First-principles data

## molybdenum sulfide selenide (P-3m1), [11-20] axis strained uniaxially by -1%
GFN1-xTB (tight binding) results
remark: doubtful: it relaxed to a cell whose proportions differ from the given one's by over 8%
energy relative to the unstrained cell: 0.776 meV/atom
uniaxial stress, positive in tension: -1.315 GPa

## hexagonal-diamond germanium (P6_3/mmc), (0001) biaxial strain, ε∥ = +1.5%, ε⊥ = 0
r²SCAN results
energy relative to the unstrained cell: 5.846 meV/atom
mean in-plane stress, positive in tension: 2.638 GPa

## WMoS2Te2 (P3m1), +2.25% shear strain between [1-100] and [0001]
PET-OMat-S+D3(BJ) (machine-learned potential) results
energy relative to the unstrained cell: 0.607 meV/atom
shear stress: 0.426 GPa

## MgZn3O4 (Cm), -2.4% equibiaxial strain in (100)
r²SCAN results
energy relative to the unstrained cell: 9.610 meV/atom
mean in-plane stress, positive in tension: -5.548 GPa

## bismuth tungstate (Aea2), [001] axis strained uniaxially by +1.6%
SevenNet-0 (machine-learned potential) results
energy relative to the unstrained cell: 1.337 meV/atom
uniaxial stress, positive in tension: 1.803 GPa

## Hg5Se4Te (I-4m2), -1% uniaxial strain along [001]
Stillinger-Weber (force field) results
energy relative to the unstrained cell: 0.321 meV/atom
uniaxial stress, positive in tension: -0.351 GPa

## InAl3P2As2 (Pm), +2.4% equibiaxial strain in (001)
SevenNet-0 (machine-learned potential) results
energy relative to the unstrained cell: 10.87 meV/atom
mean in-plane stress, positive in tension: 3.022 GPa

## MgZn2O3 (C2/m), -0.8% uniaxial strain along [100]
PET-OMat-S (machine-learned potential) results
energy relative to the unstrained cell: 0.433 meV/atom
uniaxial stress, positive in tension: -1.689 GPa

## GeSiO4 (Cmmm), +2.4% strain along the [001] axis, no transverse cell relaxation
rigid-ion Morse (force field) results
energy relative to the unstrained cell: 8.598 meV/atom
uniaxial stress, positive in tension: 12.48 GPa

## In2S3 (R-3c), -1% biaxial strain in the (10-10) plane
PET-OMat-S+D3(BJ) (machine-learned potential) results
energy relative to the unstrained cell: 1.447 meV/atom
mean in-plane stress, positive in tension: -1.047 GPa

## VGe3 (Pm-3n), [111] axis strained uniaxially by +0.8%
SCAN results
remark: doubtful
energy relative to the unstrained cell: -0.010 meV/atom
uniaxial stress, positive in tension: 0.097 GPa

## Mo3IrO8 (R-3), -1.6% equibiaxial strain in (0001)
PET-OMat-S (machine-learned potential) results
energy relative to the unstrained cell: 7.696 meV/atom
mean in-plane stress, positive in tension: -7.614 GPa

## Cu6TaNbTe8 (P-42m), +0.8% equibiaxial strain in (110)
PBEsol results
energy relative to the unstrained cell: 0.686 meV/atom
mean in-plane stress, positive in tension: 0.592 GPa

## BiInO3 (Pnma), +1% biaxial strain in the (001) plane
PBE+D3 results
energy relative to the unstrained cell: 1.840 meV/atom
mean in-plane stress, positive in tension: 2.033 GPa

## TaNbO5 (Cm), -0.75% biaxial strain in the (001) plane
PET-MAD-S 1.6 (machine-learned potential) results
energy relative to the unstrained cell: 1.081 meV/atom
mean in-plane stress, positive in tension: -1.317 GPa

## W3MoO12 (Pmm2), +0.75% equibiaxial strain in (100)
MACE-MPA-0 (machine-learned potential) results
energy relative to the unstrained cell: 1.092 meV/atom
mean in-plane stress, positive in tension: 1.583 GPa

## wurtzite SiGe (P63mc), -1.6% biaxial strain in the (0001) plane
GFN1-xTB (tight binding) results
energy relative to the unstrained cell: 6.375 meV/atom
mean in-plane stress, positive in tension: -2.825 GPa

## MgCd (P3m1), +1.5% equibiaxial strain in (0001)
CHGNet 0.3.0 (machine-learned potential) results
energy relative to the unstrained cell: 1.227 meV/atom
mean in-plane stress, positive in tension: 0.571 GPa

## TaNb3Co8 (R3m), -2% equibiaxial strain in (0001)
PET-OMat-S (machine-learned potential) results
energy relative to the unstrained cell: 14.39 meV/atom
mean in-plane stress, positive in tension: -9.366 GPa

## Fe2Co3Ni3 (P4mm), [001] axis strained uniaxially by -0.5%
MACE-MPA-0 (machine-learned potential) results
energy relative to the unstrained cell: 0.116 meV/atom
uniaxial stress, positive in tension: -0.648 GPa

## Cs2CoSe2 (Ibam), -0.8% equibiaxial strain in (100)
PET-OMat-S (machine-learned potential) results
remark: not the ground state
energy relative to the unstrained cell: 0.471 meV/atom
mean in-plane stress, positive in tension: -0.269 GPa

## CoAl3 (P4/mmm), +1.6% biaxial strain in the (001) plane
PET-OMat-S (machine-learned potential) results
energy relative to the unstrained cell: 6.566 meV/atom
mean in-plane stress, positive in tension: 3.970 GPa

## Ge4Si (C2/m), -0.8% equibiaxial strain in (100)
GFN1-xTB (tight binding) results
energy relative to the unstrained cell: 1.320 meV/atom
mean in-plane stress, positive in tension: -1.113 GPa

## ZrTi2GeO8 (P2), [010] axis strained uniaxially by -1.5%
PBE results
energy relative to the unstrained cell: 1.327 meV/atom
uniaxial stress, positive in tension: -2.265 GPa